Calculated properties

trigonal HfNb$_3$V$_2$N$_6$ (space group P3m1, #156) by HSE -> density of states within about 0.4 eV of the Fermi level 0.198 states/eV per atom